First-principles data

crystal & space group & case & theory & result & experiment \\
\hline
C$_3$Hf$_4$NNb$_4$ & Pm, no. 6 & non-spin-polarized & DFT (r2SCAN) & ρ 10.54 g cm⁻³; atomization energy per atom 7.35 eV atom⁻¹; N(E$_F$) 0.422 per eV per atom & - \\
Ge$_3$La$_8$SbTe$_4$ & R-3m, no. 166 & - & r2SCAN+rVV10 & ρ 6.17 g cm⁻³; formation energy ΔE$_{cp}$ relative to the most competing phases -1 meV per atom; atomization energy per atom 5.24 eV atom⁻¹; N(E$_F$) 0.20 per eV per atom & - \\
MnAu3(BrO3)6 & P-1 & - & DFT (r2SCAN) & ρ 5.25 g cm⁻³; formation energy ΔE$_{cp}$ relative to the most competing phases 403 meV per atom; atomization energy per atom 2.49 eV atom⁻¹ & - \\
silver copper sulfide Ag$_3$CuS$_2$ & I4$_1$/a, no. 88 & - & DFT (r2SCAN) & ρ 6.50 g cm⁻³; formation energy ΔE$_{cp}$ relative to the most competing phases 13 meV per atom; atomization energy per atom 3.22 eV atom⁻¹ & Ag3CuS2 (jalpaite, I41/amd): density 6.76 g/cm³ \\
double perovskite GdMgNaO$_6$W & - & - & r2SCAN+U & ρ 6.95 g cm⁻³; formation energy ΔE$_{cp}$ relative to the most competing phases -21 meV per atom & - \\
yttrium zirconium oxide Y$_4$Zr$_3$O$_{12}$ & P-1, no. 2 & - & DFT (r2SCAN) & ρ 5.41 g cm⁻³; formation energy ΔE$_{cp}$ relative to the most competing phases -13 meV per atom; atomization energy per atom 7.40 eV atom⁻¹ & - \\
BaPbSi2O6 & P21 & - & r2SCAN+rVV10 & ρ 5.35 g cm⁻³; formation energy ΔE$_{cp}$ relative to the most competing phases 37 meV per atom; atomization energy per atom 6.03 eV atom⁻¹ & - \\
vanadium cadmium carbide V$_2$CdC & P6$_3$/mmc, no. 194 & - & DFT (r2SCAN) & ρ 7.13 g cm⁻³; formation energy ΔE$_{cp}$ relative to the most competing phases 67 meV per atom; atomization energy per atom 4.87 eV atom⁻¹; N(E$_F$) 0.51 per eV per atom & - \\
NaErCl4 & P2/c & - & DFT (r2SCAN) & ρ 3.42 g cm⁻³; formation energy ΔE$_{cp}$ relative to the most competing phases -3 meV per atom & - \\
half-Heusler RhScTe & - & - & r2SCAN+rVV10 & ρ 7.47 g cm⁻³; formation energy ΔE$_{cp}$ relative to the most competing phases -77 meV per atom; atomization energy per atom 5.35 eV atom⁻¹ & - \\
ordered MgSn$_{0.9375}$Ge$_{0.0625}$O$_3$ & R3, no. 146 & - & r2SCANh & ρ 5.64 g cm⁻³; formation energy ΔE$_{cp}$ relative to the most competing phases 18 meV per atom & - \\
Ti3InO & Cmcm & no spin & DFT (r2SCAN) & ρ 6.13 g cm⁻³; atomization energy per atom 5.13 eV atom⁻¹; N(E$_F$) 0.529 per eV per atom & - \\
bismuth scandium tantalum oxide BiSc$_{15}$Ta$_{16}$O$_{64}$ & C2, no. 5 & - & DFT (r2SCAN) & ρ 7.06 g cm⁻³; formation energy ΔE$_{cp}$ relative to the most competing phases 8 meV per atom; atomization energy per atom 7.28 eV atom⁻¹ & - \\
intermetallic Zr$_5$Ga$_3$ & P6$_3$/mcm, no. 193 & - & r2SCAN+rVV10 & ρ 6.82 g cm⁻³; formation energy ΔE$_{cp}$ relative to the most competing phases 12 meV per atom; atomization energy per atom 5.47 eV atom⁻¹; N(E$_F$) 0.64 per eV per atom & - \\
orthorhombic Cu$_2$GeSe$_3$ & - & - & r2SCAN+rVV10 & ρ 5.68 g cm⁻³; formation energy ΔE$_{cp}$ relative to the most competing phases 13 meV per atom; atomization energy per atom 3.69 eV atom⁻¹; N(E$_F$) 0.11 per eV per atom & density 5.65 g/cm³ \\
chromium telluride CrTe$_5$ & P2/m, no. 10 & - & r2SCAN+rVV10 & ρ 6.54 g cm⁻³; atomization energy per atom 2.85 eV atom⁻¹; N(E$_F$) 0.22 per eV per atom & - \\
Li2Cd2O3 & C2/m & - & DFT (r2SCAN) & ρ 5.74 g cm⁻³; formation energy ΔE$_{cp}$ relative to the most competing phases 53 meV per atom; atomization energy per atom 3.48 eV atom⁻¹ & - \\
S$_2$Sb$_4$Te & R-3m, no. 166 & - & optB88-vdW & ρ 5.60 g cm⁻³; formation energy ΔE$_{cp}$ relative to the most competing phases 65 meV per atom; N(E$_F$) 0.06 per eV per atom & - \\
intermetallic PaScRu$_2$ & Fm-3m, no. 225 & - & r2SCAN+rVV10 & ρ 10.93 g cm⁻³; atomization energy per atom 6.64 eV atom⁻¹; N(E$_F$) 0.797 per eV per atom & - \\
Co2VSe3 & P21/m & - & r2SCAN+rVV10 & ρ 5.80 g cm⁻³; formation energy ΔE$_{cp}$ relative to the most competing phases 80 meV per atom; atomization energy per atom 4.33 eV atom⁻¹; N(E$_F$) 0.12 per eV per atom & - \\
monticellite (CaMgSiO4) & Pnma & - & DFT (r2SCAN) & ρ 3.06 g cm⁻³; formation energy ΔE$_{cp}$ relative to the most competing phases -14 meV per atom; atomization energy per atom 6.05 eV atom⁻¹ & density 3.15 g/cm³ (monticellite, printed as specific gravity) \\
NaTaN2 & P2/c & - & DFT (r2SCAN) & ρ 8.06 g cm⁻³; atomization energy per atom 5.77 eV atom⁻¹ & - \\
intermetallic BaBi$_2$ & Cmcm, no. 63 & - & r2SCAN+rVV10 & ρ 8.37 g cm⁻³; formation energy ΔE$_{cp}$ relative to the most competing phases 31 meV per atom; atomization energy per atom 3.23 eV atom⁻¹; N(E$_F$) 0.24 per eV per atom & - \\
Ag$_2$GeS$_2$Te & Cc, no. 9 & - & r2SCAN+rVV10 & ρ 5.42 g cm⁻³; formation energy ΔE$_{cp}$ relative to the most competing phases 58 meV per atom; atomization energy per atom 3.36 eV atom⁻¹ & - \\